DFT results

Calculations on hexagonal LaMg2 (space group P63/mmc) with r²SCAN yield an interband ε2 (0.5 eV) of 105, an interband ε2 (0.75 eV) of 69, an interband ε2 (1 eV) of 40, an interband ε2 (1.25 eV) of 32, an interband ε2 (1.5 eV) of 25 and an interband ε2 (2 eV) of 16.